Simulation summary

According to PET-OMAD-S (machine-learned potential), BaCuAgSnGe (Imm2) has a formation enthalpy of -0.3 eV per atom.

According to MACE-MPA-0 (machine-learned potential), InPdSb (P4/nmm) has a formation enthalpy of -0.4 eV per atom.